First-principles data

beta-cesium lead tribromide, +1.2% equibiaxial strain in (001); GGA-PBEsol; calculated band gap 1.6 eV
MoSnS$_4$ in Pmmn, No. 59; r2SCAN+D3(BJ); energy of formation -0.5 eV per atom
ε-Ag$_3$Sn, shear strain of +1.5% between the [010] and [001] directions; GGA-PBEsol; calculated band gap 0.0 eV [expt.: unstrained Ag3Sn (Pmmn): band gap = 0 eV (a metal, no gap)]
LiNbO3-type zinc metagermanate in R3c, No. 161, -2.4% equibiaxial strain in (11$\bar{2}$0); HSE06+BSE; reflectance at 589 nm 11.86 %; refractive index at 589 nm 2.051
Pd$_3$Cu$_3$Ga$_2$ in Pmmm, No. 47; r2SCAN+SOC; energy of formation -0.4 eV per atom
Ti$_4$Mn$_3$Rh in P4/mmm, No. 123, uniaxially strained by -4.5% along [110], zero transverse strain; r²SCAN; uniaxial stress, positive in tension -15.34 GPa
ScPd$_6$Si$_2$ in P$\bar{6}$2m, No. 189; HSE; energy of formation -0.8 eV per atom
BaZn2Si2O7 in Cmcm, +1.5% shear strain between [100] and [001]; r²SCAN; mean electron mass 0.42 electron masses
ZrPtSe4 in P2/m; rev-vdW-DF2; density of states within about 0.2 eV of the Fermi level 0.094 states/eV per atom
Ag$_2$In$_2$STe$_3$ in C2, No. 5, P = 6 GPa; GGA-PBEsol (remark: doubtful); hole mass (harmonic mean over directions) 0.403 m_e
BaAg2Ge3 in P6/mmm; GGA-PBEsol; calculated band gap 0.0 eV
Na$_2$CdBr$_4$ in Cmmm, No. 65; r²SCAN; median energy of the optical transitions 8.835 eV